Computed values

## Mo-Co-Ni compound Mo2CoNi in Pmmm
SevenNet-0 (machine-learned potential) results
shear modulus (Hill average): 35.77 GPa
Young's modulus (Hill average): 102.7 GPa
Poisson's ratio (Hill average): 0.435
longitudinal speed of sound in a polycrystal: 5.652 km/s
transverse speed of sound in a polycrystal: 1.913 km/s
elastic Debye temperature: 274.5 K

## B2 TiRu
GGA-PBEsol results
density of states within about 0.2 eV of the Fermi level: 0.262 states/eV per atom
mean Fermi velocity: 6.898 10⁵ m/s
Drude plasma energy (mean over directions): 4.962 eV
resistivity times mean free path, ρλ (mean over directions): 14.56 10⁻¹⁶ Ω m²

## rutile-type ruthenium oxide, uniaxial ε_[110] = +1%, ε⊥ = 0
GGA-PBEsol results
density of states within about 0.2 eV of the Fermi level: 0.578 states/eV per atom
Drude plasma energy (mean over directions): 3.655 eV
resistivity times mean free path, ρλ (mean over directions): 11.55 10⁻¹⁶ Ω m²
energy relative to the unstrained cell: 1.690 meV/atom
uniaxial stress, positive in tension: 5.112 GPa
experimental value: unstrained RuO2 (P42/mnm): plasma energy 5.22 eV (Drude term of Drude-Lorentz fit, bulk)

## HfSiC2 in P3m1
LAK results
remark: doubtful: it includes the strain energy of another functional's geometry
formation energy: -0.15 eV/atom

## NbZr2CN2 in I4mm
GGA-PBEsol results
formation energy: -1.41 eV/atom

## SrCd in Pm-3m, +1.12% shear strain between [001] and [110]
r²SCAN results
density of states within about 0.2 eV of the Fermi level: 0.687 states/eV per atom
mean Fermi velocity: 6.276 10⁵ m/s
energy relative to the unstrained cell: 0.262 meV/atom
shear stress: 0.227 GPa

## B2PSb in P-4m2
LDA results
calculated smallest direct gap: 0.729 eV

## hexagonal zinc telluride in P6_3mc, pressure: 1.5 GPa
GGA-PBEsol results
change in volume: -2.762 %